## manganese sulfide [Fm3̄m, #225], (001) facet, 12.4 Å thin film
GGA-PBEsol results
remark: not the ground state
mean nearest-neighbor separation: 2.437 Å
film thickness t from the outermost nuclear positions: 10.04 Å
shortest interatomic distance: 2.385 Å

## alpha-calcium, (110) facet, 9.6 Å thin film
GGA-PBEsol results
remark: doubtful
mean nearest-neighbor separation: 3.810 Å
shortest interatomic distance: 3.807 Å

## B2 ZnTi [Pm3̄m, #221], (110) facet, 8.8 Å thin film
GGA-PBEsol results
mean nearest-neighbor separation: 2.692 Å
film thickness t from the outermost nuclear positions: 7.082 Å
shortest interatomic distance: 2.670 Å

## VCa₂N₃ [C2/c, #15], (001) facet, 5.7 Å thin film
GGA-PBEsol results
mean nearest-neighbor separation: 1.945 Å
film thickness t from the outermost nuclear positions: 4.673 Å
shortest interatomic distance: 1.702 Å

## Ga₃AsSb₂ [Imm2, #44], (100) facet, 8.4 Å thin film
GGA-PBEsol results
mean nearest-neighbor separation: 2.518 Å
film thickness t from the outermost nuclear positions: 7.014 Å
shortest interatomic distance: 2.440 Å

## AlB₂N₂P [Imm2, #44], (100) facet, 7.7 Å thin film
GGA-PBEsol results
mean nearest-neighbor separation: 1.546 Å
film thickness t from the outermost nuclear positions: 8.855 Å
shortest interatomic distance: 1.327 Å

## Hf2S [P63/mmc], (10-10) surface, 8.8 Å film
GGA-PBE results
mean nearest-neighbor separation: 2.579 Å
film thickness t from the outermost nuclear positions: 7.572 Å
shortest interatomic distance: 2.529 Å

## ordered PtGe₀.₅Si₀.₅ [Pmn2₁, #31], (100) facet, 3.7 Å thin film
GGA-PBE results
mean nearest-neighbor separation: 2.455 Å
film thickness t from the outermost nuclear positions: 2.995 Å
shortest interatomic distance: 2.415 Å